Calculated properties

Task: estimate the transition-state theory on r²SCAN+rVV10 result for the reaction C2H6ClOSi* + H* → C2H7ClOSi at a full inhibitor layer of dichlorodimethylsilane (bound by SiMe2Cl2 + H* → SiC2H6Cl* + HCl; 3.3 per nm²) on non-crystalline HfO2 with 6.7 surface OH groups per square nanometer (slab cell with a surface area of 1.19 nm²) (remark: this method missed its lab check on layers' densities and losses; one patch of a glass that a learned potential made; the saddle may be that of another motion).
Answer: Arrhenius activation energy of the forward reaction (250 °C) 0.79 eV, log10 of the prefactor of the forward reaction in s⁻¹ (250 °C) 13.9, log10 of the rate constant of the forward reaction in s⁻¹ (250 °C) 6.3 and log10 of the reverse rate constant in s⁻¹ (250 °C) 11.4

Q: What does transition-state theory on r²SCAN+rVV10 give for HfCl4 adsorbed on a full inhibitor layer of 1-octanethiol (bound by OctSH → C8H17S* + ½ H2; 6.1 per nm²) on clean (110) facet of W (at a gas pressure of 10 Pa, in a 1.48 nm² simulation cell) (remark: not checked against measurements; with estimated vibrations)?
A: The log10 of the equilibrium fractional coverage by the intact molecule, ignoring reactions (250 °C) is -10.7.

Q: What does r²SCAN+rVV10 give for HfCl4 adsorbed on a full inhibitor layer of aniline (bound by aniline → C6H6N* + ½ H2; 3.7 per nm²), less one molecule per cell, on clean (110) facet of Cu (slab cell with a surface area of 1.08 nm²)?
A: The shortest distance from the molecule's Cl to the surface's Cu is 2.28 Å, the shortest distance from the molecule's Hf to an inhibitor's N is 2.17 Å, the height of the precursor's Hf above the undisturbed layer's top heavy atom is -2.9 Å and the net Bader charge of the adsorbed molecule is -0.14 e.

Task: estimate the transition-state theory on optB88-vdW//r²SCAN+rVV10 result for the reaction Y(MeCp)3 → Y(MeCp)2* + MeCp* (Y(MeCp)3 = tris(methylcyclopentadienyl)yttrium) at a full inhibitor layer of aniline (bound by aniline → C6H6N* + ½ H2; 4.5 per nm²) on bare TiN(100) (1.78 nm² cell, gas at 10 Pa) (remark: not checked against measurements; a surface atom is drawn up, over an unknown barrier; from a constrained structure, not a true saddle; its electronic state is in doubt; the final products' energy is unknown; with estimated vibrations).
Answer: log10 of the net rate per site in s⁻¹, ignoring competing reactions (150 °C) -57.9, log10 of the net rate per site in s⁻¹, ignoring competing reactions (250 °C) -47.3 and log10 of the net rate per site in s⁻¹, ignoring competing reactions (350 °C) -40.1

Q: What does r²SCAN+rVV10 give for the reaction Mo(C6H6)(C6H6·H)* + H2 → MoH(C6H6)* + C6H6·H2 on methylated amorphous SiO2 (a model of SiOCH), with 2.8 Si-CH3 and 1.4 OH per nm², carrying the product of O-H* + Mo(C6H6)2 → O-Mo(C6H6)(C6H6·H)* (slab cell with a surface area of 1.45 nm²) (remark: not checked against measurements; a lower path may exist; one patch of a glass that a learned potential made; the slab may have a lower form)?
A: The activation barrier (from the adsorbed state) is 0.86 eV and the transition-state energy (relative to the separated reactants) is 0.80 eV.

Q: What does optB88-vdW//r²SCAN+rVV10 give for the reaction [C4H9S]* + Hf(MeCp)2Me2 → Me* + [C4H9S]Hf(MeCp)2Me (Hf(MeCp)2Me2 = dimethylbis(methylcyclopentadienyl)hafnium) at a full inhibitor layer of butanethiol (bound by BuSH → C4H9S* + ½ H2; 5.7 per nm²) on clean (0001) facet of Ru (slab cell with a surface area of 1.57 nm²) (remark: not checked against measurements; a structure isn't fully relaxed; an inhibitor lifts off the surface, over an unknown barrier; from a constrained structure, not a true saddle)?
A: The transition-state energy (relative to the separated reactants) is 3.01 eV and the activation barrier (from the adsorbed state) is 3.81 eV.